According to r²SCAN, an In atom (bonded to 6 O; 2.93 Å from the defect) at interstitial H (charge -1; as a hydroxyl; nearest metals Ga at 2.4 Å, Ga at 2.5 Å, In at 2.6 Å, In at 2.9 Å and Ga at 3.3 Å) in amorphous In-Ga-Zn oxide (In:Ga:Zn = 3:2:1) (remark: not checked against measurements; a learned potential made the glass; metals trap two of the electrons, and in HSE06 such forms are almost never as stable as charge +1; without the cell's charged background, about 0.2 eV higher per unit of positive charge; with the core hole its sign may differ) has an In 1s binding energy shift in the initial-state approximation, relative to the In mean in the pristine film of -0.20 eV and an initial-state chemical shift of the In 1s XPS binding energy from the same atom's defect-free value of 0.29 eV.